Computed values

| Formula | Method | Remark | Result |
|---|---|---|---|
| fcc Al(111) grown on trigonal Se(10-10) | r2SCAN+rVV10 | - | minimum interfacial distance 2.31 Å; dipole potential step across the interface -0.783 eV |
| Fm-3m Pt(111) on C2/m Ca3V2O8(201) | r2SCAN+rVV10 | - | minimum interfacial distance 2.04 Å; dipole potential step across the interface 1.17 eV |
| Al host with H solute at T = 550 K | r2SCAN | - | GB segregation free energy -0.230 eV; segregation energy at the most favorable site -0.359 eV; volume increase per atom of solute in solid solution 4.23 Å³ |
| ZrS2 monolayer on a Co(0001) electrode | r2SCAN+rVV10 with HSE06 band edges | this method failed a lab check: a barrier's change between two contacts, against spectra | Schottky barrier to the conduction band 0.400 eV; Schottky barrier to the valence band 1.59 eV |